| Crystal | System | Functional | Remark | Additional s electron count in the atom's sphere compared with its defect-free value |
|---|---|---|---|---|
| amorphous InGaZnO4 | Zn atom (with a share of the trapped electrons; neighbours O at 1.94, 2.00 and 2.36 Å; nearest metal Ga at 2.42 Å; 1.54 Å from the defect) at an O vacancy (charge 0; the missing O was bonded to 1 Ga and 3 Zn; nearest metals Ga at 1.5 Å, Zn at 1.5 Å, Zn at 2.6 Å, Zn at 2.7 Å and Ga at 3.6 Å) | r2SCAN meta-GGA | a learned potential made the glass | 0.08 |